Calculated properties

According to r²SCAN, NaLi2Sb3S6 (No. 12) has an EFG Vzz (Na) of 0.86 ×10²¹ V/m², a Na-site field-gradient asymmetry parameter of 0.28, a Na quadrupolar coupling constant CQ (absolute value) of 2.16 MHz, a highest zero-field quadrupole resonance frequency of the Na nuclei of 1.09 MHz, an EFG Vzz (Li) of -0.07 ×10²¹ V/m² and a Li-site field-gradient asymmetry parameter of 0.68.
According to r²SCAN, La2Mg4CoPd (Amm2) has a number of electrons in occupied 4d states per Pd atom of 9.4 and a Pd 4d-band center vs. EF (occupied states) of -3.43 eV.